Simulation summary

Q: What does r2SCAN meta-GGA give for BiGaS₂ (#13)?
A: The Bi–neighbour distance averaged over the 2 closest atoms is 2.788 Å.

Q: What does DFT (PBEsol) give for Bi₂Al₃SbO₆ (#12)?
A: The Bi–neighbour distance averaged over the 2 closest atoms is 2.395 Å and the Sb–neighbour distance averaged over the 2 closest atoms is 2.349 Å.

Q: What does r2SCAN meta-GGA give for BiY₃O₂S₄ (#8)?
A: The Bi–neighbour distance averaged over the 2 closest atoms is 2.407 Å and the Y–neighbour distance averaged over the 2 closest atoms is 2.248 Å.